Simulation summary

## F-substituted SrO-terminated tetragonal SrTiO3(001), initially bare, with 0.8 O per nm² each swapped for 2 F, 1.21 nm² cell
HSE06//r2SCAN+rVV10 results
valence-band maximum (VBM) of the upper half-slab on the absolute vacuum scale: -5.39 eV
conduction band edge of the slab's upper half on the absolute (vacuum) scale: -1.75 eV

## clean GaAs(110) surface after uptake of 8.9 Cl atoms/nm², 1.35 nm² cell
HSE06//r2SCAN+rVV10 results
remark: a rebuilt layer, which a real surface needn't reach; r2SCAN+rVV10 missed its lab check on level shifts
valence-band maximum (VBM) of the upper half-slab on the absolute vacuum scale: -7.24 eV
conduction band edge of the slab's upper half on the absolute (vacuum) scale: -4.85 eV

## GaN(10-10), with one OH on each top Ga and one H on each top N, after adsorbing 4.1 HCl per nm², 0.99 nm² cell
r2SCAN+rVV10 results
remark: a rebuilt layer, which a real surface needn't reach
valence-band maximum (VBM) of the upper half-slab on the absolute vacuum scale: -7.86 eV
conduction band edge of the slab's upper half on the absolute (vacuum) scale: -4.88 eV

## NH2-functionalized reconstructed α-cristobalite SiO2(101) after adsorbing 3.7 HCl per square nanometre, 1.63 nm² cell
HSE06//r2SCAN+rVV10 results
remark: the surface is metastable, as it has a lower form
valence-band maximum (VBM) of the upper half-slab on the absolute vacuum scale: -7.31 eV
conduction band edge of the slab's upper half on the absolute (vacuum) scale: -1.57 eV

## initially bare monoclinic WO3(001), after adsorbing 3.7 HF per nm², 1.08 nm² cell
r2SCAN+rVV10 results
valence-band maximum (VBM) of the upper half-slab on the absolute vacuum scale: -8.32 eV
conduction band edge of the slab's upper half on the absolute (vacuum) scale: -6.21 eV

## bromine-modified β-Si3N4(10-10), obtained from the clean surface by replacing 1.5 N/nm² with 3 Br apiece, 1.32 nm² cell
HSE06//r2SCAN+rVV10 results
remark: a rebuilt layer, which a real surface needn't reach
valence-band maximum (VBM) of the upper half-slab on the absolute vacuum scale: -6.73 eV
conduction band edge of the slab's upper half on the absolute (vacuum) scale: -2.71 eV

## H-covered 4H-SiC(000-1) face (H:C = 1:1 in the top layer) after 1.0 H per nm² are replaced by Br, 0.98 nm² cell
HSE06//r2SCAN+rVV10 results
remark: on the hexagonally stacked one of this polytype's two terraces; r2SCAN+rVV10 missed its lab check on level shifts
valence-band maximum (VBM) of the upper half-slab on the absolute vacuum scale: -4.93 eV
conduction band edge of the slab's upper half on the absolute (vacuum) scale: -1.55 eV

## Ge(100)-(2×1) passivated with one H per dimer atom, in which 1.6 H/nm² have been swapped for Cl, 1.28 nm² cell
HSE06//r2SCAN+rVV10 results
remark: r2SCAN+rVV10 missed its lab check on level shifts
valence-band maximum (VBM) of the upper half-slab on the absolute vacuum scale: -5.69 eV
conduction band edge of the slab's upper half on the absolute (vacuum) scale: -3.93 eV